According to DFT-r2SCAN, TaCu3Po3Se (Cm) has a shear modulus of 16 GPa and a Young's modulus of 43 GPa.
According to r²SCAN+D4, the (001) surface of Sc3SeS (P4/nmm) has a surface energy of 0.3 J/m2.
According to r²SCAN+U, the (010) surface of Ge3Mo2O9 (P-1) has a surface energy of 1.1 J/m2.
At the DFT-r2SCAN level, the (105) surface of NiCu2Be2 (I4/mmm) (without spin polarization) shows a work function of 5.1 eV.
According to r²SCAN+rVV10, Zn2SnGeN4 (Pmn21) has a shear modulus of 84 GPa and a Young's modulus of 216 GPa.
At the r²SCAN+rVV10 level, Be4PoSe3 (Pmn21) shows a net moment of 0.0 μB/atom.
At the DFT-r2SCAN level, HfOS (P213) (remark: no self-trapped carrier was found) shows a hole self-trapping energy of 0.00 eV.
According to r²SCAN+rVV10, GeSi7 (P21) has a volume of 21 Å³/atom.
At the DFT-r2SCAN level, InAlF4 (I4/mcm) shows a net moment of 0.0 μB/atom.
At the DFT-r2SCAN level, Ta11CrGe24 (C222) shows a largest atomic moment of 2.71 μB, a magnetisation of 0.05 T, a size of the spin polarisation at Fermi level of 6 % and a lead of parallel spins over the best other order of 13 meV per magnetic atom.
According to r²SCAN+rVV10, β-CdC2O4 has a bulk modulus of 61 GPa.
At the r²SCAN+rVV10 level, 4H-ZnSe (P63mc) shows a density of 5.34 g/cm³, an energy above competing phases of -492 meV/atom and a cohesive energy of 3.02 eV/atom. In experiments on ZnSe (F-43m), the density is 5.27 g/cm³ (300 K). In experiments on ZnSe (phase not stated), the cohesive energy is 125 kcal/mol, or 2.71 eV per atom (four-coordinate structure).